DFT results

| formula | case | method | remark | result |
|---|---|---|---|---|
| amorphous MoO3 with 4.1 OH/nm² (model of the native oxide on Mo) | reaction [C6H6N]* + Ru(tmm)(CO)3 → [C6H6N]Ru(tmm)(CO)2* + CO (Ru(tmm)(CO)3 = tricarbonyl(trimethylenemethane)ruthenium) at a full inhibitor layer of aniline (bound by aniline + OH* → C6H6N* + H2O; 2.7 per nm²), less one molecule per cell,, 1.46 nm² cell | rev-vdW-DF2//r2SCAN+rVV10 | not checked against measurements; a structure isn't fully relaxed; from a constrained structure, not a true saddle; one patch of a glass that a learned potential made | transition-state energy relative to the separated reactants 1.60 eV; energy barrier with respect to the adsorbed state 2.46 eV |
| hydroxylated monoclinic HfO2(-111), with 2.3 terminal OH and 2.3 bridging OH per nm² | reaction Hf(NMe2)4 → Hf(NMe2)3* + NMe2* (Hf(NMe2)4 = tetrakis(dimethylamido)hafnium) at a full inhibitor layer of (dimethylamino)trimethylsilane (bound by SiMe3(NMe2) + H* → SiC3H9* + C2H7N; 3.1 per nm²), 1.31 nm² cell | ωB97M-V//r2SCAN+rVV10 | not checked against measurements; from a constrained structure, not a true saddle | transition-state energy relative to the separated reactants 3.53 eV; energy barrier with respect to the adsorbed state 4.29 eV; ETS(inhibited) − ETS(uninhibited), each at its best site 6.06 eV |
| bare Ru(0001) | reaction HfCp2Me2 → C12H15Hf* + H* (by C-H scission; HfCp2Me2 = bis(cyclopentadienyl)dimethylhafnium) at a full inhibitor layer of trimethoxy(propyl)silane (bound by Si(nPr)(OMe)3 → SiC6H15O3* + ½ H2; 1.9 per nm²), 1.57 nm² cell, gas at 10 Pa | transition-state theory on rev-vdW-DF2//r2SCAN+rVV10 | not checked against measurements; an unconfirmed saddle; assumes that the H is carried off; the inhibitors move aside, over an unknown barrier; with estimated vibrations | lg(r_net / s⁻¹) per site, competing pathways excluded, T = 150 °C -11.3; lg(r_net / s⁻¹) per site, competing pathways excluded, T = 250 °C -9.8; lg(r_net / s⁻¹) per site, competing pathways excluded, T = 350 °C -8.7 |
| amorphous SiO2 with 4.1 OH per nm² | reaction O-[C5H10F3Si]* + MoCl5 → O-MoCl4* + [C5H10F3Si]Cl at a full inhibitor layer of (dimethylamino)dimethyl(3,3,3-trifluoropropyl)silane (bound by SiMe2(C2H4CF3)(NMe2) + H* → SiC5H10F3* + C2H7N; 2.1 per nm²), 1.45 nm² cell, gas at 10 Pa | transition-state theory on rev-vdW-DF2//r2SCAN+rVV10 | not checked against measurements; one patch of a glass that a learned potential made; the slab has a lower form; with estimated vibrations | lg(r_net / s⁻¹) per site, competing pathways excluded, T = 250 °C -17.9; lg(r_net / s⁻¹) per site, competing pathways excluded, T = 400 °C -14.1; lg(r_net / s⁻¹) per site, competing pathways excluded, T = 550 °C -11.6 |
| clean (100) surface of TiN | Mo(CO)6 adsorbed on a full inhibitor layer of bis(dimethylamino)dimethylsilane (bound by SiMe2(NMe2)2 → SiC4H12N* + C2H6N*; 1.1 per nm²), 1.78 nm² cell | transition-state theory on r2SCAN+rVV10 | not checked against measurements; with estimated vibrations | molecular desorption activation energy from the local Arrhenius slope at 250 °C 0.72 eV; log₁₀ of the Arrhenius prefactor for desorption of the intact molecule, in s⁻¹, at 250 °C 19.7; base-10 logarithm of the rate constant for desorption of the intact molecule in s⁻¹ at 150 °C 11.1; base-10 logarithm of the rate constant for desorption of the intact molecule in s⁻¹ at 250 °C 12.8 |
| bare Rh(111) | reaction Hf(NMe2)4 → C8H23HfN4* + H* (by C-H scission; Hf(NMe2)4 = tetrakis(dimethylamido)hafnium) at a full inhibitor layer of butanethiol (bound by BuSH → C4H9S* + ½ H2; 7.0 per nm²), 0.99 nm² cell, gas at 10 Pa | transition-state theory on r2SCAN+rVV10 | not checked against measurements; a surface atom is drawn up, over an unknown barrier; from a constrained structure, not a true saddle; r2SCAN+rVV10's magnetism here may be an artefact; with estimated vibrations | log10 A (s⁻¹), reaction from the adsorbed state, 250 °C 8.5; log10 of the first-order rate constant for reaction of the adsorbed species, in s⁻¹, at 250 °C -61.0 |
| a-Al2O3 surface covered with fluorine at 7.2 atoms/nm² | (1-ethyl-1,4-cyclohexadiene)(ethylbenzene)ruthenium adsorbed, 1.11 nm² cell | transition-state theory on optB88-vdW//r2SCAN+rVV10 | not checked against measurements; one patch of a glass that a learned potential made; the slab has a lower form | molecular desorption activation energy from the local Arrhenius slope at 250 °C 1.53 eV; base-10 logarithm of the rate constant for desorption of the intact molecule in s⁻¹ at 150 °C 0.7; base-10 logarithm of the rate constant for desorption of the intact molecule in s⁻¹ at 250 °C 4.2; base-10 logarithm of the rate constant for desorption of the intact molecule in s⁻¹ at 350 °C 6.6; base-10 logarithm of the rate constant for desorption of the intact molecule in s⁻¹ at 450 °C 8.3 |
| bare Cu(111) surface | reaction Si(OH)(OtBu)3 → Si(OtBu)3* + OH* (Si(OH)(OtBu)3 = tris(tert-butoxy)(hydroxy)silane), 1.48 nm² cell | rev-vdW-DF2//r2SCAN+rVV10 | r2SCAN+rVV10 missed its lab check on barriers | energy barrier with respect to the adsorbed state 1.62 eV; transition-state energy relative to the separated reactants 0.68 eV |
| bare Co(0001) surface | reaction [C4H10O3P]* + Ru(tmm)(CO)3 → [C4H10O3P]Ru(tmm)(CO)2* + CO (Ru(tmm)(CO)3 = tricarbonyl(trimethylenemethane)ruthenium) at a full inhibitor layer of butylphosphonic acid (bound by BuPO3H2 → PC4H10O3* + ½ H2; 5.4 per nm²), less one molecule per cell,, 1.47 nm² cell | rev-vdW-DF2//r2SCAN+rVV10 | not checked against measurements; an unconfirmed saddle; the top may be a constrained point on the way into the layer | transition-state energy relative to the separated reactants 3.13 eV; energy barrier with respect to the adsorbed state 3.72 eV |
| bare cubic TaN(100), distorted | reaction Ru(EtCp)(NC4H4) → Ru(EtCp)* + NC4H4* (Ru(EtCp)(NC4H4) = (ethylcyclopentadienyl)(pyrrolyl)ruthenium), 1.54 nm² cell, gas at 10 Pa | transition-state theory on rev-vdW-DF2//r2SCAN+rVV10 | this method missed its lab check on sticking probabilities; a higher saddle may lie on the way; a structure isn't fully relaxed; its electronic state is in doubt; the ideal slab's distortion is peculiar to this cell | common logarithm of the rate coefficient for the reverse process (per second) at 250 °C 6.3 |
| bare W(110) | reaction Hf(NMe2)4 → C8H23HfN4* + H* (by C-H scission; Hf(NMe2)4 = tetrakis(dimethylamido)hafnium) at a full inhibitor layer of octylphosphonic acid (bound by OctPO3H2 → PC8H18O3* + ½ H2; 5.4 per nm²), less one molecule per cell,, 1.48 nm² cell, gas at 10 Pa | transition-state theory on optB88-vdW//r2SCAN+rVV10 | not checked against measurements; from a constrained structure, not a true saddle; the final products' energy is unknown; the inhibitors move aside, over an unknown barrier; the reference layer relaxed to a lower form; with estimated vibrations | lg(r_net / s⁻¹) per site, competing pathways excluded, T = 150 °C -77.8; lg(r_net / s⁻¹) per site, competing pathways excluded, T = 250 °C -64.2; lg(r_net / s⁻¹) per site, competing pathways excluded, T = 350 °C -55.0 |
| disordered RuO2 layer on Ru(0001), with 3.8 OH per nm² (a model of ruthenium's native oxide) | reaction O-H* + Ru(tmm)(CO)3 → O-Ru(CO)3(tmm·H)* (Ru(tmm)(CO)3 = tricarbonyl(trimethylenemethane)ruthenium) at a full inhibitor layer of acetylacetone (enol) (bound by Hacac + OH* → C5H7O2* + H2O; 2.5 per nm²), less one molecule per cell,, 1.57 nm² cell | r2SCAN+rVV10 | not checked against measurements; from a constrained structure, not a true saddle; one patch of a glass that a learned potential made; the true top may be higher | transition-state energy relative to the separated reactants 0.31 eV; ETS(inhibited) − ETS(uninhibited), each at its best site 0.40 eV |
| (2×1)-O/Mo(110) with 1/2 ML of O at 3-fold sites | bis(ethylcyclopentadienyl)ruthenium adsorbed on a full inhibitor layer of aniline (bound by aniline → C6H6N* + ½ H2; 3.9 per nm²), 1.82 nm² cell, gas at 10 Pa | transition-state theory on optB88-vdW//r2SCAN+rVV10 | not checked against measurements; with estimated vibrations | log10(equilibrium coverage) of the molecularly adsorbed species at 250 °C, as a fraction of sites and with reactions neglected -6.9 |
| amorphous Si3N4 with 4.3 F and 4.3 NH per nm² | reaction N-H* + Ru(dmbd)(CO)3 → N-Ru(CO)3(dmbd·H)* (Ru(dmbd)(CO)3 = tricarbonyl(2,3-dimethylbutadiene)ruthenium), 1.16 nm² cell, gas at 10 Pa | transition-state theory on HSE06-D3(BJ)//r2SCAN+rVV10 | r2SCAN+rVV10 missed its lab check on sticking probabilities; its edge-sharing tetrahedra may be unusually reactive; one patch of a glass that a learned potential made; the slab has a lower form; with estimated vibrations | log10 of the first-order rate constant for reaction of the adsorbed species, in s⁻¹, at 250 °C -7.7 |
| Si(100)-(2×1), with one H on each dimer atom | reaction Si-H* + Mo(NtBu)2(NMe2)2 → Si-NMe2* + MoH(NtBu)2(NMe2) (Mo(NtBu)2(NMe2)2 = bis(tert-butylimido)bis(dimethylamido)molybdenum), 2.36 nm² cell, gas at 10 Pa | transition-state theory on HSE06-D3(BJ)//r2SCAN+rVV10 | r2SCAN+rVV10 missed its lab check on sticking probabilities; a lower path may exist; with estimated vibrations | lg(r_net / s⁻¹) per site, competing pathways excluded, T = 150 °C -3.9; lg(r_net / s⁻¹) per site, competing pathways excluded, T = 250 °C -3.6; lg(r_net / s⁻¹) per site, competing pathways excluded, T = 350 °C -3.4; lg(r_net / s⁻¹) per site, competing pathways excluded, T = 450 °C -3.2 |
| wurtzite-type CoO(0001) surface with a bridging OH coverage of 5.7 nm⁻² (model of the native oxide of Co) | reaction O-H* + Ru(tmm)(CO)3 → O-Ru(CO)3(tmm·H)* (Ru(tmm)(CO)3 = tricarbonyl(trimethylenemethane)ruthenium) at a full inhibitor layer of butylphosphonic acid (bound by BuPO3H2 → PC4H10O3* + H*; 2.8 per nm²), 1.40 nm² cell, gas at 10 Pa | transition-state theory on r2SCAN+rVV10 | not checked against measurements; a higher saddle may lie on the way; a surface atom is drawn up, over an unknown barrier; an unconfirmed saddle; other bonds change too; the true top may be higher; with estimated vibrations | Arrhenius activation energy for reaction from the adsorbed state (250 °C) 0.98 eV; log10 A (s⁻¹), reaction from the adsorbed state, 250 °C 12.9; log10 of the first-order rate constant for reaction of the adsorbed species, in s⁻¹, at 250 °C 3.5; log10 of the forward turnover frequency in s⁻¹ at 250 °C, neglecting the reverse reaction -5.0 |
| OH-terminated wurtzite ZnO(0001) with a bridging hydroxyl density of 5.6 nm⁻² | reaction MoF6 → MoF5* + F*, 1.08 nm² cell, gas at 10 Pa | transition-state theory on r2SCAN+rVV10 | this method missed its lab check on sticking probabilities; includes a rearrangement of the surface; other bonds change too; the polar slab has an unscreened field; the product can fall back, so it assumes a further step that takes 1 s | lg(r_net / s⁻¹) per site, competing pathways excluded, T = 150 °C 3.3; lg(r_net / s⁻¹) per site, competing pathways excluded, T = 250 °C 2.8; lg(r_net / s⁻¹) per site, competing pathways excluded, T = 350 °C 2.5; lg(r_net / s⁻¹) per site, competing pathways excluded, T = 450 °C 2.3 |
| Si0.5Ge0.5(100)-(2×1), with one H on each dimer atom | reaction Si-H* + MoOCl4 → Si-Cl* + MoHOCl3, 1.22 nm² cell | optB88-vdW//r2SCAN+rVV10 | r2SCAN+rVV10 missed its lab check on barriers; a higher saddle may lie on the way; a lower path may exist; an electron probably moves on adsorption; one random arrangement of the alloy | energy barrier with respect to the adsorbed state 0.95 eV |
| a-Si2N2O (NH2: 1.7 nm⁻², OH: 3.4 nm⁻², NH: 3.4 nm⁻²) | reaction N-H* + Ru(PhEt)(Et-chd) → N-Ru(PhEt)(Et-chd·H)* (Ru(PhEt)(Et-chd) = (1-ethyl-1,4-cyclohexadiene)(ethylbenzene)ruthenium), 1.18 nm² cell | rev-vdW-DF2//r2SCAN+rVV10 | r2SCAN+rVV10 missed its lab check on barriers; a lower path may exist; its edge-sharing tetrahedra may be unusually reactive; one patch of a glass that a learned potential made; the slab has a lower form | energy barrier with respect to the adsorbed state 1.77 eV; transition-state energy relative to the separated reactants 0.94 eV |
| hydroxylated hexagonal La2O3(0001), with 10.0 OH per nm² | reaction O-H* + Hf(NMe2)4 → O-Hf(NMe2)3* + HNMe2 (Hf(NMe2)4 = tetrakis(dimethylamido)hafnium) at a full inhibitor layer of aniline (bound by aniline + OH* → C6H6N* + H2O; 3.3 per nm²), less one molecule per cell,, 1.20 nm² cell, gas at 10 Pa | transition-state theory on rev-vdW-DF2//r2SCAN+rVV10 | not checked against measurements; the slab has a lower form; the surface has many forms, and lower ones may exist; with estimated vibrations | lg(r_net / s⁻¹) per site, competing pathways excluded, T = 150 °C -12.0; lg(r_net / s⁻¹) per site, competing pathways excluded, T = 250 °C -10.8; lg(r_net / s⁻¹) per site, competing pathways excluded, T = 350 °C -10.1 |